compound & space group & system & method & remark & result & measured \\
\hline
orthorhombic Sn$_{2}$SiGeO$_{8}$ & No. 47 & - & r2SCAN & - & m$_{h}$* (harmonic average over directions) 1.738 m_0 & - \\
cubic AgCl & No. 216 & - & PBEsol & - & E$_{form}$ -0.51 eV per atom & AgCl (cubic, Fm-3m): formation enthalpy -127 kJ/mol (298 K) \\
PbSi4C5 & R3m & - & PET-MAD-S 1.6 (machine-learned potential) & without LO-TO splitting & maximum zone-center phonon frequency (no LO-TO splitting) 890 1/cm & - \\
Sc2O3 & R-3 & at 4 GPa & r2SCANh & - & calculated minimum direct energy gap 5.695 eV & Sc2O3 (Ia-3) at ambient pressure: band gap 5.9 eV (single crystal) \\
orthorhombic La$_{2}$ScTaO$_{7}$ & No. 65 & - & RPBE & - & m$_{h}$* (harmonic average over directions) 1.492 m_0 & - \\
monoclinic VCuCl$_{2}$F & No. 12 & pressure: 3 GPa & r2SCAN & - & maximum atom-resolved spin moment 2.584 μB & - \\
orthorhombic Co$_{3}$Ag & No. 44 & - & WC & doubtful: it includes the strain energy of another functional's geometry & E$_{form}$ 0.33 eV per atom & - \\
orthorhombic TiFeH$_{2}$ & No. 51 & - & MACE-MPA-0 (machine-learned potential) & - & total energy with respect to the Cmmm structure 24.29 meV per atom & - \\
Fe2MnNi & P2/m & - & MACE-MPA-0 (machine-learned potential) & not the ground state; without LO-TO splitting & maximum zone-center phonon frequency (no LO-TO splitting) 256 1/cm & - \\
hexagonal Cd$_{3}$PAs & No. 187 & - & optB88-vdW & - & V/N 26.8 Å^3/atom & - \\
InP & P-6m2 & - & PET-OMAD-S (machine-learned potential) & - & polycrystalline shear modulus in the Voigt-Reuss-Hill approximation 22.96 GPa; Young's modulus (Voigt–Reuss–Hill average) 62.11 GPa; energy relative to zinc blende 340.5 meV per atom & InP (F-43m): Young's modulus 89 GPa; InP (zincblende, F-43m): shear modulus 36.5 GPa (isotropic polycrystal average) \\
orthorhombic AgCu$_{2}$Sn & No. 25 & - & PBEsol & - & E$_{form}$ 0.02 eV per atom & - \\
trigonal Y$_{2}$InN$_{3}$ & No. 164 & - & GW (G0W0 from LDA) & - & calculated E$_{g}$ 2.19 eV & - \\
PbSnO$_{2}$ & - & two-dimensional (2D) nanosheet, uniaxial strain of +1.5% parallel to the shortest primitive vector & PBEsol & - & strain energy per atom -0.059 meV per atom; uniaxial stress as force per unit width (positive for tension) -0.034 N/m & - \\
InGaSb2 & P3m1 & - & PBEsol & - & lowest q = 0 optical phonon frequency ν$_{opt}$ (minus sign if imaginary) 30.49 1/cm & - \\
Sr4VOsO8 & Cmmm & - & PBE+U & - & lattice constant a 5.484 Å; b 5.540 Å; lattice constant c 12.87 Å & - \\
NaLaHfSnO6 & I-4 & +1.6% uniaxial strain along [110], other dimensions held & r2SCAN & - & average distance from each atom to its closest neighbor 2.155 Å; min. La–1NN distance 2.474 Å; distance from lanthanum to the furthest atom in its first coordination sphere 2.477 Å & - \\
tetragonal HfTiN$_{2}$ & No. 123 & - & rev-vdW-DF2 & - & elastic stiffness c13 112.0 GPa; elastic stiffness c33 605.7 GPa; elastic stiffness c44 141.3 GPa; Poisson's ratio (Hill) 0.235; v$_{L}$ (polycrystal) 7.165 km s⁻¹; transverse sound velocity v$_{t}$ of the polycrystalline aggregate 4.217 km s⁻¹ & - \\
rhombohedral Hf$_{2}$TiNb$_{2}$N$_{5}$ & No. 160 & - & r2SCAN & doubtful & N(E) within ~0.2 eV of E$_{F}$ 0.340 states/eV per atom & - \\
orthorhombic NiCdIn$_{8}$ & No. 21 & - & PET-OMat-S (machine-learned potential) & without LO-TO splitting & maximum zone-center phonon frequency (no LO-TO splitting) 170 1/cm & - \\
orthorhombic TiSiO$_{4}$ & No. 31 & - & r2SCAN & doubtful: it includes the strain energy of another functional's geometry & E$_{form}$ -3.08 eV per atom & - \\
rhombohedral AsSbSe$_{3}$ & No. 160 & - & PBE+D3(BJ) & doubtful: the gap is so narrow that the bands may be inverted & m$_{h}$* (harmonic average over directions) 0.158 m_0 & - \\
rhombohedral WReS$_{2}$Se$_{2}$ & No. 160 & - & r2SCAN & - & N(E) within ~0.2 eV of E$_{F}$ 0.522 states/eV per atom & - \\
tetragonal HfTiSe$_{4}$ & No. 115 & pressure: 6 GPa & PBEsol & - & lattice constant a 4.401 Å; lattice constant c 6.362 Å; density ρ 7.306 g cm⁻³; average distance from each atom to its closest neighbor 2.568 Å; min. Se–1NN distance 2.539 Å; distance from selenium to the furthest atom in its first coordination sphere 3.293 Å & - \\